- orthorhombic ZrCoAs (Pnma): r2SCAN meta-GGA first-neighbor distance r(Co–As) 2.38 Å, first-neighbor distance r(Zr–As) 2.74 Å
- tetragonal UAsTe (I4/mmm): r2SCAN meta-GGA As–As nearest-neighbor distance 2.95 Å, first-neighbor distance r(U–As) 3.02 Å, first-neighbor distance r(U–Te) 3.18 Å